CdIn2SiAs3P in Cm, monoclinic by HSE06 hybrid DFT => mean nearest-neighbour (NN) distance of arsenic for a coordination number of 4 2.574 Å, mean nearest-neighbour (NN) distance of phosphorus for a coordination number of 4 2.498 Å